| formula | case | functional | remark | energy of the reaction's starting structure, taking an isolated uncharged dangling bond plus free H$_2$ plus a hole at the silicon valence-band top as zero [eV] | E$_{TS}$ − [E(DB⁰) + E(H$_2$, gas) + E(h⁺ at Si VBM)] [eV] | final-state energy E$_{FS}$ measured from the separated neutral dangling bond, gas-phase H$_2$ and hole at the top of the Si valence band [eV] |
|---|---|---|---|---|---|---|
| a Si dangling bond (backed by three Si) near the interface of HfO2 on Si(001) | 0.7 Å into the Si from interface 2, the lower (001) face of Si against HfO2, total charge +1, reaction: Si-H + H in a bond of the channel → bare Si + H2 | r2SCAN meta-GGA | one path at one site in one model; the same calculation in HSE06 missed its lab check | -0.13 | 0.79 | 0.34 |